clean copper (111) surface, reaction C4H7O2* → C4H7O* + O* at a full inhibitor layer of butanoic acid (bound by nPrCOOH → C4H7O2* + ½ H2; 6.1 per nm²), 1.48 nm² cell
functional: RPBE//r2SCAN+rVV10
remark: r2SCAN+rVV10 missed its lab check on layers' densities and losses; the products may lie far above their lowest places
ΔE<sub>rxn</sub> (adsorbed products): 2.21 eV

clean tungsten (110) surface, reaction MoF6 → MoF5* + F* at a full inhibitor layer of butylphosphonic acid (bound by BuPO3H2 → PC4H10O3* + ½ H2; 5.4 per nm²), 1.48 nm² cell
functional: optB88-vdW//r2SCAN+rVV10
remark: not checked against measurements; the inhibitors move aside, over an unknown barrier
reaction energy from the separated reactants to the adsorbed products: -0.36 eV

Mo(110), with half a layer of O in threefold hollows (2×1), reaction MoCl5 → MoCl4* + Cl*, 1.12 nm² cell
functional: RPBE//r2SCAN+rVV10
remark: not checked against measurements
reaction energy from the separated reactants to the adsorbed products: -1.57 eV

model native oxide of Mo: a-MoO<sub>3</sub>, 4.1 OH nm⁻², reaction O-[C4H12NSi]* + MoCl5 → O-MoCl4* + [C4H12NSi]Cl at a full inhibitor layer of bis(dimethylamino)dimethylsilane (bound by SiMe2(NMe2)2 + H* → SiC4H12N* + C2H7N; 2.0 per nm²), less one molecule per cell,, 1.46 nm² cell
functional: rev-vdW-DF2//r2SCAN+rVV10
remark: not checked against measurements; one patch of a glass that a learned potential made
reaction energy from the separated reactants to the adsorbed products: -0.31 eV
reaction energy from the separated reactants to the separated products: 0.25 eV

amorphous HfO<sub>2</sub> with 6.7 OH/nm², reaction GaCl3 → GaCl2* + Cl* at a full inhibitor layer of aniline (bound by aniline + OH* → C6H6N* + H2O; 4.2 per nm²), less one molecule per cell,, 1.19 nm² cell
functional: r2SCAN+rVV10
remark: not checked against measurements; in the adsorbed product the ligand only bridges to the surface; one patch of a glass that a learned potential made
reaction energy from the separated reactants to the adsorbed products: -0.87 eV

(OH + H)/Si(100)-(2×1) (1 OH and 1 H per dimer, all OH on the same side of the row), reaction O-H* + HfCp(NMe2)3 → O-Hf(C5H5)(NMe2)2* + HNMe2 (HfCp(NMe2)3 = (cyclopentadienyl)tris(dimethylamido)hafnium), 1.18 nm² cell
functional: rev-vdW-DF2//r2SCAN+rVV10
remark: not checked against measurements
reaction energy from the separated reactants to the adsorbed products: -1.65 eV
reaction energy from the separated reactants to the separated products: -1.23 eV
reaction energy from the separated reactants to the separated products, with the surface annealed: -1.49 eV
by-product desorption energy: 0.42 eV

bare TiN(100), reaction RuCpEt(CO)2 → C9H9O2Ru* + H* (by C-H scission, with the H going to the surface's N; RuCpEt(CO)2 = dicarbonyl(cyclopentadienyl)(ethyl)ruthenium), 1.16 nm² cell
functional: optB88-vdW//r2SCAN+rVV10
remark: not checked against measurements
reaction energy from the separated reactants to the adsorbed products: -0.35 eV

dried amorphous SiO<sub>2</sub> with 1.4 × 10¹⁴ free OH/cm² and strained, exposed surface Si, reaction Ru(EtCp)2 → RuC14H17* + H* (Ru(EtCp)2 = bis(ethylcyclopentadienyl)ruthenium) at a full inhibitor layer of (dimethylamino)trimethylsilane (bound by SiMe3(NMe2) → SiC3H9* + C2H6N*; 0.7 per nm²), 1.45 nm² cell
functional: HSE06-D3(BJ)//r2SCAN+rVV10
remark: not checked against measurements; one patch of a glass that a learned potential made; the slab has a lower form
reaction energy from the separated reactants to the adsorbed products: -0.38 eV

bare Ru(0001), reaction CCTBA → C12H9Co2O6* + H* (by C-H scission; CCTBA = dicobalt hexacarbonyl tert-butylacetylene) at a full inhibitor layer of (dimethylamino)trimethylsilane (bound by SiMe3(NMe2) → SiC5H14N* + ½ H2; 1.9 per nm²), less one molecule per cell,, 1.57 nm² cell
functional: rev-vdW-DF2//r2SCAN+rVV10
remark: not checked against measurements
reaction energy from the separated reactants to the adsorbed products: -7.11 eV

β-Si<sub>3</sub>N<sub>4</sub>(0001) with 6.0 OH/nm² and 6.0 NH/nm², reaction N-H* + Ru(C6H6)(chd) → N-Ru(C6H6)(chd·H)* (Ru(C6H6)(chd) = (benzene)(1,3-cyclohexadiene)ruthenium), 1.50 nm² cell
functional: ωB97M-V//r2SCAN+rVV10
remark: not checked against measurements; other bonds change too; the path runs on past a lower product; the slab has a lower form
reaction energy from the separated reactants to the adsorbed products: 1.97 eV

bare Co(0001), reaction Mo(NtBu)2(NMe2)2 → C12H29MoN4* + H* (by C-H scission; Mo(NtBu)2(NMe2)2 = bis(tert-butylimido)bis(dimethylamido)molybdenum), 1.47 nm² cell
functional: optB88-vdW//r2SCAN+rVV10
remark: not checked against measurements
reaction energy from the separated reactants to the adsorbed products: -2.30 eV

Si<sub>0.5</sub>Ge<sub>0.5</sub>(100) surface in which each Si–Ge dimer has OH on Si and H on Ge, with the OH alternating between the two sides of the row, reaction Ru(EtCp)2 → Ru(EtCp)* + EtCp* (with further changes of bonds, opening one of the surface's Si-Ge bonds; Ru(EtCp)2 = bis(ethylcyclopentadienyl)ruthenium), 1.22 nm² cell
functional: optB88-vdW//r2SCAN+rVV10
remark: not checked against measurements; one random arrangement of the alloy
reaction energy from the separated reactants to the adsorbed products: 0.34 eV

a-WO<sub>3</sub> with 4.1 OH/nm² (W native oxide model), reaction O-[C6H11]* + Hf(NMe2)4 → O-Hf(NMe2)3* + [C6H11]NMe2 (Hf(NMe2)4 = tetrakis(dimethylamido)hafnium) at a full inhibitor layer of 3-hexyne (bound by hexyne + H* → C6H11*; 2.7 per nm²), less one molecule per cell,, 1.46 nm² cell
functional: HSE06-D3(BJ)//r2SCAN+rVV10
remark: not checked against measurements; its electronic state is in doubt; one patch of a glass that a learned potential made
reaction energy from the separated reactants to the adsorbed products: -2.09 eV